First-principles data

With SevenNet-l3i5 (machine-learned potential), we obtain for Ru7Ti5 (P-3m1) an elastic modulus C11 of 261.9 GPa, an elastic modulus C12 of 196.2 GPa, an elastic modulus C13 of 162.6 GPa, an elastic modulus C33 of 254.7 GPa and an elastic modulus C44 of -0.52 GPa.
With HSE06, we obtain for SnAlFe6C2 (P4/mmm) (ordered P4/mmm structure with 33% unlike-atom pairs) a calculated VBM–CBM gap of 0.0 eV.